Sr2AgO4(001) (No. 139), 6.2 Å thin film
functional: DFT (PBE)
remark: doubtful
density of states within about 0.2 eV of the Fermi level: 0.204 states/eV per atom

NaCl-type indium monotelluride(001), 9.4 Å thin film
functional: rVV10
density of states within about 0.2 eV of the Fermi level: 0.457 states/eV per atom

half-Heusler NiZnSb(110), 6.2 Å thin film
functional: DFT (PBEsol)
remark: doubtful
density of states within about 0.2 eV of the Fermi level: 0.683 states/eV per atom

NiTi2 (No. 225)
functional: DFT-LDA
density of states within about 0.2 eV of the Fermi level: 1.786 states/eV per atom

HfMoCN(11-20) (No. 156), 5.9 Å thin film
functional: r2SCAN meta-GGA
density of states within about 0.2 eV of the Fermi level: 0.565 states/eV per atom

Ti2CN(11-20) (No. 166), 9.0 Å thin film
functional: DFT-LDA
density of states within about 0.2 eV of the Fermi level: 0.452 states/eV per atom

L11 NiCu(11-20) (No. 166), 6.3 Å thin film
functional: DFT (PBE)
density of states within about 0.2 eV of the Fermi level: 1.103 states/eV per atom
spin polarisation near the Fermi level: -55.59 %
largest spin moment on one atom: 0.557 μB

Pd2GeSi (Pmn21), (100) surface, 6.9 Å film
functional: DFT (PBE)
density of states within about 0.2 eV of the Fermi level: 0.377 states/eV per atom

In2B (No. 58)
functional: LDA (VWN)
density of states within about 0.2 eV of the Fermi level: 0.332 states/eV per atom

B2 TiRu(110), 12.9 Å thin film
functional: r2SCAN meta-GGA
density of states within about 0.2 eV of the Fermi level: 0.569 states/eV per atom

TaMoN(100) (No. 129), 7.7 Å thin film
functional: r2SCAN meta-GGA
density of states within about 0.2 eV of the Fermi level: 0.612 states/eV per atom

CoAl2 (P2/m), (001) surface, 12.7 Å film
functional: DFT (PBE)
density of states within about 0.2 eV of the Fermi level: 0.592 states/eV per atom